MnCu4Al (Cmmm, #65)
functional: DFT (r2SCAN)
μ_Mn: 3.74 Bohr magnetons
μ_Al: -0.04 Bohr magnetons